Computed values

| formula | system | functional | mean Bader charge of La [e] | mean Bader charge of Hf [e] | mean Bader charge of O [e] |
|---|---|---|---|---|---|
| La:HfO2 in the antipolar Pbca phase, 12.5 cation% La, with compensating V_O on 3.12% of O sites | coherent with the (001) plane of the polar phase at -2% biaxial strain, in its own most stable orientation, one SQS supercell (Hf28La4O62) | r²SCAN+rVV10 | 2.15 | 2.71 | -1.36 |